First-principles data

formula; space group; case; functional; remark; result
GaNiCo2; P4/mmm, no. 123; -; r²SCAN; doubtful: the cell is unstable against strain in DFT; "elastic stiffness constant C11 196.7 GPa; elastic stiffness constant C12 260.7 GPa; elastic stiffness constant C13 126.9 GPa; elastic stiffness constant C33 255.4 GPa; elastic stiffness constant C44 95.74 GPa"
CuNCO; P21/m, no. 11; +1.5% biaxial strain in the (001) plane; LDA; doubtful; electron effective mass 4.45 m_0